Calculated properties

[RPBE ΔSCF on r²SCAN+rVV10 geometries] pristine Pt(111), surface Pt atom (bonded to H and 9 Pt; 0.1 Å above the adsorbate-free surface's top heavy atom; one of 3 alike) beside the adsorbed product of the step N2H4 → NHNH2* + H* (N2H4 dissociates at a bond to H), θ = 0.94 nm⁻² (remark: the program warned about the relaxation's electronic state; the product may have lower forms): Pt 4f7/2 core-level binding energy relative to EF (calibrated against one experimental peak) = 70.86 eV, Pt 4f7/2 binding energy shift relative to the substrate peak = -0.20 eV